We ran WC on monoclinic C6MoTi5 (C2/m, No. 12) (remark: doubtful: it includes the strain energy of another functional's geometry) and found that its formation energy is -0.87 eV atom⁻¹.